Relaxed structures from a DFT study of Zn on Al's site at the Al core of the 30° Shockley partial in AlAs (F-43m)

They can include metastable forms and reference structures, such as a clean host or a free molecule. Learned potentials proposed many of the starting structures, and made any amorphous part.

The defect in the dipole's cell (Al287As288Zn, net moment 1 μB), relaxed in r2SCAN:
576
Lattice="21.4726 -19.6914 0.9582 20.3661 19.6914 -0.876 0 0 16.0645" pbc="T T T"
As 12.513 9.422 -0.379
Al 14.85 10.24 -0.256
Al 28.767 10.237 -0.313
As 17.217 6.142 -0.205
As 24.185 6.131 -0.173
Al 26.495 6.949 -0.23
Al 19.541 6.954 -0.172
As 19.512 9.41 -0.188
As 26.464 9.404 -0.234
Al 21.832 10.225 -0.182
As 14.871 12.698 -0.234
Al 17.201 13.515 -0.157
Al 24.146 13.499 -0.178
As 21.945 2.855 -0.091
Al 17.286 3.689 -0.138
Al 24.255 3.675 -0.117
As 21.833 12.683 -0.148
As 17.267 15.973 -0.071
As 24.171 15.958 -0.102
Al 15.239 0.418 0.039
Al 22.071 0.399 0.032
Al 19.597 16.801 -0.046
As 12.994 -0.459 0.126
Al 26.913 -2.872 0.225
As 31.682 -3.6 0.35
Al 13.015 -2.922 0.28
Al 10.743 -6.306 0.464
Al 31.659 -6.06 0.463
As 10.779 -3.895 0.47
As 8.401 -7.013 0.593
Al 6.101 -2.9 0.71
Zn 34.039 -2.871 0.809
As 6.149 -0.427 0.849
Al 3.908 0.444 0.956
As 41.277 -0.425 1.062
Al 38.973 0.402 1.123
As 34.267 -0.411 1.224
As 4.236 2.887 1.205
Al 6.595 3.688 1.271
As 6.654 6.148 1.372
Al 34.578 3.766 1.469
As 34.59 6.211 1.51
Al 9.001 6.939 1.553
Al 11.349 10.279 1.604
As 11.44 2.821 1.664
As 32.254 3.055 1.666
As 13.707 6.141 1.707
Al 29.951 7.012 1.657
As 29.938 9.457 1.677
As 9.597 -0.613 1.756
Al 13.764 3.683 1.783
Al 27.712 3.691 1.828
As 20.707 6.133 1.843
As 27.66 6.149 1.773
Al 23.023 6.949 1.834
Al 16.039 6.958 1.789
As 16.022 9.415 1.764
As 22.992 9.405 1.822
Al 18.348 10.232 1.819
Al 25.305 10.219 1.783
As 25.298 12.675 1.813
As 18.458 2.861 1.892
As 25.416 2.857 1.898
Al 20.775 3.678 1.905
As 18.363 12.691 1.852
Al 20.684 13.509 1.871
Al 23.056 16.803 1.933
As 23.259 -0.423 2.043
As 30.139 -0.421 1.999
Al 25.565 0.401 2.01
As 20.739 15.97 1.954
As 16.306 -0.414 2.102
Al 11.786 0.407 2.054
Al 18.61 0.409 2.055
Al 32.295 0.676 2.089
As 18.762 -16.821 2.203
Al 21.075 -15.988 2.166
As 21.145 -13.526 2.245
As 21.08 -3.691 2.181
Al 16.439 -2.87 2.21
Al 23.398 -2.878 2.184
Al 16.535 -12.682 2.305
Al 23.467 -12.707 2.254
As 16.533 -10.228 2.331
As 23.492 -10.245 2.282
Al 18.848 -9.418 2.285
Al 25.82 -9.43 2.324
As 18.823 -6.961 2.268
As 25.814 -6.968 2.297
Al 21.141 -6.148 2.25
As 14.14 -3.705 2.308
As 28.101 -3.682 2.277
Al 30.447 -2.869 2.29
Al 14.181 -6.164 2.35
Al 28.145 -6.146 2.361
Al 9.564 -3.014 2.396
As 30.498 -10.276 2.466
Al 11.894 -9.448 2.464
As 11.88 -7 2.496
As 32.844 -6.937 2.5
Al 7.239 -6.205 2.612
Al 35.191 -6.134 2.729
As 7.254 -3.754 2.667
Al 7.499 0.417 2.736
As 35.247 -3.696 2.8
Al 37.573 -2.909 2.914
As 2.841 -0.423 2.973
Al 0.547 0.417 3.029
As 37.817 -0.44 3.113
Al 35.535 0.409 3.167
As 7.819 2.826 3.264
As 35.686 2.88 3.444
Al 33.436 7.003 3.538
Al 10.188 3.595 3.605
As 10.182 6.077 3.59
As 12.513 9.419 3.636
Al 31.108 3.844 3.681
As 31.102 6.27 3.667
Al 12.511 6.945 3.692
Al 28.777 10.248 3.7
As 14.944 2.858 3.832
As 28.866 2.875 3.836
As 17.212 6.133 3.812
As 24.19 6.136 3.841
Al 19.538 6.95 3.845
Al 26.498 6.962 3.786
As 19.515 9.408 3.828
As 26.47 9.417 3.781
Al 14.85 10.233 3.764
Al 21.835 10.227 3.835
As 14.871 12.692 3.787
Al 24.162 13.509 3.838
As 21.947 2.857 3.922
Al 17.276 3.676 3.882
Al 24.252 3.679 3.898
As 21.846 12.688 3.867
Al 17.201 13.51 3.864
As 24.218 15.974 3.911
Al 22.095 0.403 4.038
Al 28.971 0.407 3.99
As 17.269 15.97 3.959
Al 19.592 16.799 3.978
As 19.797 -0.42 4.056
As 26.686 -0.426 4.055
Al 15.084 0.411 4.077
As 22.222 -16.812 4.169
Al 17.622 -15.983 4.227
Al 24.552 -15.983 4.179
As 17.608 -3.695 4.214
As 24.574 -3.697 4.217
Al 19.915 -2.874 4.181
Al 26.898 -2.878 4.249
As 12.747 -0.427 4.19
As 17.674 -13.52 4.299
As 24.627 -13.523 4.265
Al 19.989 -12.701 4.261
Al 26.96 -12.707 4.328
As 20.003 -10.24 4.29
As 26.996 -10.243 4.345
Al 22.324 -9.425 4.286
As 15.354 -6.972 4.342
As 22.307 -6.966 4.267
Al 17.663 -6.151 4.278
Al 24.633 -6.155 4.291
Al 12.957 -2.881 4.301
As 13.069 -10.248 4.441
Al 15.376 -9.425 4.351
Al 29.332 -9.424 4.449
As 29.345 -6.949 4.396
As 31.709 -3.605 4.379
Al 10.688 -6.146 4.489
Al 31.682 -6.092 4.479
As 10.645 -3.655 4.5
As 8.394 -6.991 4.608
Al 6.173 -2.898 4.721
Al 34.097 -2.89 4.79
As 6.436 -0.432 4.816
Al 4.093 0.413 4.942
As 41.211 -0.425 5.092
Al 32.243 0.67 5.071
As 34.383 -0.438 5.184
Al 38.914 0.412 5.155
As 4.266 2.87 5.212
Al 6.614 3.678 5.27
As 6.664 6.142 5.376
Al 34.586 3.766 5.469
As 34.59 6.21 5.53
As 32.275 3.022 5.645
Al 9.005 6.938 5.562
Al 11.35 10.268 5.622
As 11.396 2.791 5.705
As 13.695 6.121 5.728
Al 29.944 7.023 5.694
As 29.935 9.464 5.698
Al 13.74 3.657 5.81
Al 27.698 3.698 5.834
As 27.654 6.154 5.79
Al 16.032 6.944 5.806
Al 23.025 6.947 5.85
As 16.021 9.403 5.78
As 22.992 9.403 5.839
Al 18.349 10.224 5.834
Al 25.305 10.215 5.801
As 25.294 12.669 5.835
As 18.464 2.86 5.906
As 25.405 2.859 5.914
Al 20.78 3.676 5.921
As 20.709 6.132 5.859
As 18.369 12.683 5.865
Al 20.69 13.507 5.883
Al 23.067 16.808 5.936
As 30.234 -0.386 5.984
Al 18.624 0.408 6.039
Al 25.527 0.403 6.046
As 20.751 15.968 5.963
As 16.326 -0.421 6.054
As 23.232 -0.426 6.071
As 18.749 -16.816 6.224
Al 21.067 -15.985 6.186
As 21.075 -3.694 6.204
Al 16.438 -2.876 6.209
Al 23.392 -2.88 6.206
As 21.14 -13.524 6.263
Al 16.536 -12.684 6.322
Al 23.463 -12.699 6.271
As 23.492 -10.239 6.298
Al 18.847 -9.419 6.304
Al 25.822 -9.425 6.343
As 18.82 -6.962 6.29
As 25.82 -6.962 6.313
Al 21.138 -6.151 6.27
As 14.14 -3.713 6.285
As 28.121 -3.672 6.288
Al 30.46 -2.834 6.322
Al 11.657 0.392 6.273
As 16.532 -10.23 6.353
Al 11.893 -9.452 6.449
As 11.882 -7.006 6.443
Al 14.185 -6.169 6.35
Al 28.153 -6.14 6.381
As 30.499 -10.276 6.48
As 32.84 -6.946 6.528
Al 7.234 -6.217 6.641
Al 9.536 -3.01 6.634
Al 35.184 -6.152 6.743
As 7.232 -3.771 6.722
As 35.223 -3.685 6.848
Al 37.578 -2.884 6.928
As 2.869 -0.416 6.918
Al 0.568 0.418 6.998
Al 7.367 0.442 6.959
As 37.736 -0.417 7.151
As 9.54 -0.604 7.256
Al 35.433 0.443 7.275
As 7.78 2.861 7.302
As 35.657 2.897 7.469
Al 10.166 3.613 7.635
As 10.174 6.09 7.609
Al 33.426 7.009 7.558
Al 31.109 3.763 7.684
As 31.111 6.212 7.67
Al 12.509 6.946 7.71
As 12.514 9.419 7.655
Al 28.767 10.237 7.722
As 14.967 2.859 7.845
As 28.846 2.885 7.84
As 17.219 6.138 7.827
Al 26.494 6.95 7.809
As 19.516 9.407 7.845
As 26.464 9.405 7.801
Al 14.852 10.233 7.774
As 14.877 12.696 7.796
As 21.944 2.854 7.943
Al 17.288 3.685 7.895
Al 24.253 3.675 7.922
As 24.185 6.131 7.861
Al 19.543 6.951 7.861
Al 21.835 10.223 7.851
As 21.837 12.681 7.885
Al 17.21 13.51 7.874
Al 24.149 13.498 7.855
As 24.174 15.957 7.931
As 26.72 -0.417 8.044
Al 29.013 0.438 7.957
As 17.275 15.972 7.962
Al 19.606 16.804 7.986
As 19.759 -0.417 8.081
Al 15.24 0.418 8.072
Al 22.068 0.399 8.066
As 22.23 -16.812 8.177
Al 17.608 -15.987 8.249
Al 24.56 -15.985 8.183
As 17.588 -3.69 8.232
As 24.583 -3.693 8.229
Al 19.899 -2.872 8.198
As 12.995 -0.459 8.159
As 17.669 -13.524 8.318
As 24.63 -13.525 8.272
Al 19.985 -12.704 8.279
Al 26.966 -12.718 8.339
As 20.004 -10.243 8.307
Al 22.325 -9.426 8.304
As 22.311 -6.967 8.283
Al 24.636 -6.153 8.306
Al 17.651 -6.148 8.296
Al 13.015 -2.922 8.313
Al 26.908 -2.87 8.263
As 26.997 -10.251 8.36
Al 15.364 -9.422 8.369
As 15.337 -6.965 8.362
As 29.342 -6.954 8.415
As 31.691 -3.604 8.408
As 13.048 -10.228 8.458
Al 29.332 -9.43 8.466
Al 10.743 -6.307 8.497
Al 31.675 -6.091 8.506
As 10.779 -3.895 8.502
As 8.401 -7.013 8.626
Al 6.104 -2.9 8.743
Al 34.051 -2.825 8.852
As 6.149 -0.427 8.882
Al 3.909 0.444 8.988
As 41.263 -0.421 9.087
Al 38.957 0.409 9.148
As 34.204 -0.376 9.243
As 4.237 2.887 9.238
Al 6.596 3.688 9.304
As 6.654 6.148 9.405
Al 34.544 3.752 9.51
As 34.584 6.201 9.544
Al 9 6.938 9.586
Al 11.349 10.267 9.641
As 11.441 2.82 9.696
As 32.237 3.017 9.673
As 13.707 6.139 9.74
Al 29.953 7.006 9.696
As 29.939 9.452 9.71
As 9.597 -0.613 9.789
Al 13.764 3.682 9.816
As 27.662 6.143 9.808
Al 16.04 6.954 9.82
As 16.024 9.411 9.793
Al 18.35 10.23 9.85
Al 25.306 10.219 9.818
As 25.299 12.675 9.848
As 18.459 2.86 9.927
As 25.419 2.856 9.933
Al 20.777 3.676 9.941
Al 27.72 3.683 9.875
As 20.708 6.132 9.878
Al 23.024 6.947 9.87
As 22.993 9.404 9.857
As 18.366 12.689 9.883
Al 20.687 13.509 9.902
As 30.082 -0.437 9.973
As 20.743 15.97 9.985
Al 23.059 16.803 9.964
As 16.308 -0.414 10.135
As 23.255 -0.424 10.076
Al 11.787 0.406 10.086
Al 18.612 0.409 10.09
Al 25.56 0.4 10.051
As 18.754 -16.819 10.235
Al 21.071 -15.989 10.198
As 21.077 -3.693 10.212
Al 16.438 -2.871 10.243
Al 23.394 -2.879 10.216
As 21.141 -13.528 10.277
Al 16.528 -12.689 10.339
Al 23.465 -12.709 10.286
As 23.49 -10.248 10.314
Al 18.845 -9.421 10.317
As 18.821 -6.964 10.3
As 25.811 -6.973 10.329
Al 21.138 -6.15 10.282
As 14.14 -3.705 10.341
As 28.097 -3.693 10.307
Al 32.215 0.663 10.341
As 16.53 -10.234 10.364
Al 25.819 -9.433 10.357
Al 14.181 -6.164 10.383
Al 28.141 -6.152 10.401
Al 9.565 -3.014 10.429
Al 30.425 -2.845 10.352
As 30.497 -10.277 10.5
Al 11.893 -9.449 10.498
As 11.879 -7.001 10.529
As 32.841 -6.946 10.546
Al 7.239 -6.206 10.646
As 7.255 -3.755 10.701
Al 35.188 -6.159 10.755
As 35.238 -3.698 10.835
Al 7.499 0.416 10.769
Al 37.592 -2.892 10.939
As 2.835 -0.422 11.002
As 37.813 -0.434 11.141
Al 0.54 0.418 11.058
Al 35.512 0.37 11.243
As 7.819 2.826 11.297
As 35.664 2.856 11.473
Al 10.188 3.594 11.637
As 10.182 6.076 11.623
Al 33.432 7 11.573
Al 31.143 3.82 11.718
As 31.104 6.254 11.699
Al 12.511 6.943 11.726
As 12.513 9.416 11.672
Al 28.779 10.244 11.734
As 17.212 6.134 11.845
Al 26.503 6.958 11.821
As 26.472 9.414 11.815
Al 14.85 10.231 11.789
As 14.872 12.688 11.811
As 14.944 2.858 11.864
As 28.889 2.855 11.867
Al 17.276 3.677 11.915
Al 24.259 3.676 11.935
As 24.193 6.134 11.875
Al 19.537 6.951 11.878
As 19.514 9.409 11.861
Al 21.835 10.228 11.867
As 21.845 12.689 11.9
Al 17.2 13.511 11.892
Al 24.161 13.51 11.871
As 24.217 15.975 11.944
Al 28.996 0.376 12.023
As 21.951 2.856 11.958
As 17.265 15.97 11.986
Al 19.589 16.8 12.004
As 19.801 -0.419 12.092
As 26.692 -0.427 12.089
Al 15.085 0.411 12.11
Al 22.102 0.402 12.078
As 22.219 -16.812 12.199
Al 24.55 -15.983 12.21
As 17.608 -3.695 12.246
As 24.568 -3.7 12.244
Al 19.915 -2.874 12.214
As 12.747 -0.427 12.223
Al 17.6 -15.995 12.26
As 17.668 -13.529 12.331
As 24.626 -13.524 12.297
Al 19.983 -12.707 12.294
As 20 -10.245 12.322
Al 22.321 -9.429 12.318
As 22.304 -6.969 12.298
Al 17.663 -6.151 12.31
Al 24.629 -6.158 12.323
Al 12.957 -2.881 12.333
Al 26.891 -2.878 12.281
Al 26.96 -12.708 12.361
As 26.996 -10.243 12.378
Al 15.376 -9.427 12.384
As 15.354 -6.973 12.374
As 29.346 -6.948 12.431
As 31.707 -3.589 12.419
As 13.069 -10.25 12.473
Al 29.332 -9.424 12.484
Al 10.688 -6.147 12.521
Al 31.68 -6.078 12.524
As 10.645 -3.656 12.534
As 8.395 -6.994 12.641
Al 6.172 -2.898 12.754
As 6.433 -0.432 12.847
Al 34.103 -2.873 12.872
Al 32.286 0.653 12.939
Al 4.089 0.413 12.973
As 41.21 -0.425 13.122
Al 38.911 0.407 13.197
As 4.265 2.87 13.243
As 34.425 -0.45 13.288
Al 6.612 3.677 13.302
As 6.663 6.141 13.408
Al 34.572 3.76 13.505
As 34.594 6.208 13.56
Al 9.004 6.938 13.594
As 11.396 2.791 13.737
As 32.286 2.992 13.695
Al 29.951 7.014 13.723
As 29.937 9.458 13.731
Al 11.347 10.277 13.655
Al 13.74 3.658 13.842
As 13.694 6.122 13.761
As 27.661 6.145 13.822
Al 16.03 6.948 13.838
As 16.017 9.408 13.811
Al 25.304 10.215 13.832
As 18.464 2.861 13.939
As 25.419 2.856 13.948
Al 27.719 3.684 13.858
As 20.709 6.133 13.891
Al 23.025 6.947 13.881
As 22.991 9.403 13.871
Al 18.345 10.228 13.865
As 18.364 12.687 13.898
As 25.293 12.67 13.867
Al 20.685 13.509 13.914
As 30.283 -0.379 14.017
Al 20.78 3.677 13.953
As 20.744 15.97 13.994
Al 23.061 16.808 13.968
As 16.327 -0.42 14.087
As 23.247 -0.424 14.11
Al 18.625 0.409 14.072
Al 25.55 0.399 14.086
Al 21.062 -15.987 14.216
As 21.077 -3.692 14.237
Al 16.439 -2.876 14.242
Al 23.395 -2.879 14.238
As 18.745 -16.819 14.253
As 21.138 -13.525 14.294
Al 23.46 -12.701 14.303
As 23.49 -10.241 14.329
Al 18.847 -9.419 14.336
As 18.821 -6.962 14.322
As 25.816 -6.964 14.344
Al 21.139 -6.15 14.302
As 14.141 -3.712 14.318
As 28.11 -3.674 14.309
Al 11.656 0.393 14.305
Al 16.535 -12.684 14.354
As 16.533 -10.229 14.385
Al 25.82 -9.426 14.375
Al 14.185 -6.169 14.382
Al 28.148 -6.138 14.414
Al 30.448 -2.826 14.373
As 30.498 -10.278 14.513
Al 11.894 -9.452 14.48
As 11.882 -7.006 14.475
As 32.841 -6.942 14.563
Al 7.234 -6.217 14.673
Al 9.536 -3.01 14.666
Al 35.189 -6.14 14.769
As 7.231 -3.771 14.754
As 35.225 -3.709 14.877
As 2.868 -0.416 14.949
Al 37.55 -2.899 14.956
Al 0.567 0.417 15.03
Al 7.365 0.441 14.99
As 37.763 -0.43 15.201
As 9.539 -0.604 15.288
Al 35.469 0.441 15.333
As 7.779 2.861 15.334
As 35.673 2.903 15.495
As 10.174 6.09 15.641
Al 33.431 7.011 15.584
Al 10.165 3.613 15.667
Al 31.126 3.761 15.7
As 31.118 6.211 15.707
Al 12.508 6.95 15.741
As 14.966 2.86 15.877
As 28.863 2.884 15.878
Al 29.066 0.437 15.981
As 19.762 -0.416 16.113
As 26.76 -0.415 16.09
As 22.228 -16.813 16.207
Al 24.558 -15.986 16.214
Al 19.902 -2.871 16.23
Al 17.615 -15.982 16.282
As 17.675 -13.52 16.349
As 24.628 -13.527 16.304
Al 19.989 -12.701 16.312
As 20.007 -10.24 16.339
Al 22.327 -9.424 16.336
As 22.313 -6.965 16.315
Al 24.638 -6.15 16.338
Al 17.652 -6.147 16.328
As 17.59 -3.688 16.264
As 24.586 -3.691 16.262
Al 26.963 -12.72 16.37
As 26.993 -10.254 16.391
Al 15.366 -9.42 16.4
As 15.339 -6.964 16.394
As 29.337 -6.961 16.444
As 13.05 -10.226 16.49
Al 29.327 -9.431 16.497
